Calculated properties

* LaTaRu [P4/nmm]: r²SCAN unscreened plasma frequency 4.41 eV, r.m.s. Fermi speed 3.83 ×10⁵ m/s, figure of merit ρ_0λ 10.3 ×10⁻¹⁶ Ω m², ω_p,min 4.39 eV, highest plasma frequency ω_p in any direction 4.42 eV, ρλ product along the best axis 10.0 ×10⁻¹⁶ Ω m²